[PBEsol] ZrHfCSb (space group P6_3mc, No. 186), neutral Hf-site vacancy, supercell of 32 atoms: density of states within about 0.4 eV of the Fermi level = 0.446 states/eV per atom
[HSE12s] Ir4Mo11La (space group P1, No. 1), pair in the far arrangement (remark: doubtful: the cells may differ in a second way, such as a distortion that only some of them made, so their differences needn't come from the stated change): density of states within about 0.4 eV of the Fermi level = 0.776 states/eV per atom
[vdW-DF2] Ti7VSi8 (space group Pmmm), Hf substituting for Ti (site 5 of 5), 14.3% Hf: density of states within about 0.4 eV of the Fermi level = 0.624 states/eV per atom
[r2SCAN+D3(BJ)] VMoS2Se2 (space group Cm): density of states within about 0.4 eV of the Fermi level = 0.186 states/eV per atom, spin polarisation near the Fermi level = -47.04 %, largest spin moment on one atom = 1.005 μB
[BEEF-vdW] PdPtCoV (space group I-4m2, No. 119), Fe-on-Co substitution, site fraction 1/8 (remark: doubtful): density of states within about 0.4 eV of the Fermi level = 1.018 states/eV per atom, spin polarisation near the Fermi level = -50.90 %, net spin moment of the cell = 4.544 μB, largest spin moment on one atom = 2.650 μB
[r2SCAN+SOC] HfGe2 (space group P3212), Zr substituting for Hf, 1 in 9: density of states within about 0.4 eV of the Fermi level = 0.345 states/eV per atom
[PBEsol] IrSc6Te2 (space group P31m, No. 157), Se-on-Te substitution, site fraction 1/12: density of states within about 0.4 eV of the Fermi level = 1.003 states/eV per atom
[WC] Ti7C2N5 (space group R-3m, No. 166): density of states within about 0.4 eV of the Fermi level = 0.365 states/eV per atom
[PBEsol] FeCoPt4Ni3 (space group Cm): density of states within about 0.4 eV of the Fermi level = 1.194 states/eV per atom, spin polarisation near the Fermi level = -37.70 %, largest spin moment on one atom = 2.960 μB, energy of mixing from Fe2Pt4Ni3 and Co2Pt4Ni3 in the C2/m structure = -0.329 meV/atom
[PBEsol] ThIrSi3 (space group I4mm), Ga substituting for Si (5-fold site), under -2% of biaxial strain in the (001) plane (on the ordered crystal's own axes), 6.67% Ga: density of states within about 0.4 eV of the Fermi level = 0.398 states/eV per atom
[SG4] MoV4Zr (space group F-43m, No. 216), Ta-on-vanadium substitution, site fraction 1/16: density of states within about 0.4 eV of the Fermi level = 1.258 states/eV per atom
[r2SCAN+SOC] V2MgO4 (space group P3m1, No. 156), Mn-on-vanadium substitution (site 6 of 6), site fraction 1/12: density of states within about 0.4 eV of the Fermi level = 0.390 states/eV per atom, net spin moment of the cell = 26 μB, largest spin moment on one atom = 4.388 μB, largest orbital moment on one atom, in size = 0.045 μB
[optB88-vdW] hexagonal FeBaO3, Co-on-Fe substitution (site 2 of 2), site fraction 1/6: density of states within about 0.4 eV of the Fermi level = 0.319 states/eV per atom, spin polarisation near the Fermi level = -22.30 %, net spin moment of the cell = 19.04 μB, largest spin moment on one atom = 3.587 μB
[r2SCAN+SOC] Ti2MoPd (space group Fm-3m), neutral Pd-on-Ti antisite, 32-atom cell: density of states within about 0.4 eV of the Fermi level = 0.647 states/eV per atom
[MS1] NbCa6O8 (space group I4/mmm, No. 139): density of states within about 0.4 eV of the Fermi level = 0.417 states/eV per atom
[LDA] CuURbS3 (space group Cmcm, No. 63): density of states within about 0.4 eV of the Fermi level = 1.050 states/eV per atom, spin polarisation near the Fermi level = 95.46 %, largest spin moment on one atom = 1.757 μB
[r²SCAN] AlZnCuBa (space group R3m, No. 160), Ge-on-Al substitution, site fraction 1/8: density of states within about 0.4 eV of the Fermi level = 0.517 states/eV per atom
[r²SCAN] BaCrNiAs2 (space group I-4m2) (remark: doubtful): density of states within about 0.4 eV of the Fermi level = 0.392 states/eV per atom, spin polarisation near the Fermi level = 82.85 %, largest spin moment on one atom = 2.874 μB
[r²SCAN] Hf3Si2 (space group P4/mbm, No. 127), Cd-on-Hf substitution (4-fold site), doped with 16.7% cadmium: density of states within about 0.4 eV of the Fermi level = 0.383 states/eV per atom
[r²SCAN] Sn4ZnRh2 (space group R-3m, No. 166), neutral Sn-on-Zn antisite, supercell of 28 atoms: density of states within about 0.4 eV of the Fermi level = 0.396 states/eV per atom
[PBEsol] InZr6Hf (space group P-6m2, No. 187), Ta-on-Zr substitution (site 1 of 2), doped with 8.33% tantalum: density of states within about 0.4 eV of the Fermi level = 1.010 states/eV per atom
[r²SCAN] Mn2MgTe4 (space group I4_1/amd, No. 141): density of states within about 0.4 eV of the Fermi level = 0.381 states/eV per atom, spin polarisation near the Fermi level = 95.60 %, largest spin moment on one atom = 4.248 μB
[HISS+SOC] A15 AlNb3 (space group Pm-3n, No. 223): density of states within about 0.4 eV of the Fermi level = 0.983 states/eV per atom
[r²SCAN] Pt2PdSb2 (space group R-3m, No. 166), In-on-Sb substitution, site fraction 1/14: density of states within about 0.4 eV of the Fermi level = 0.376 states/eV per atom